Formula & Theory & First-electron thermal trap depth below the CBM [eV] & Relaxation energy (1st e⁻) [eV] & Binding energy E_bind [eV] \\
\hline
threefold-coordinated oxygen vacancy adjacent to Al in HfO2 at Δμ(O) = −4 eV & VASP (PBEsol, Makov-Payne) & 0.746 & 1.03 & 1.27 \\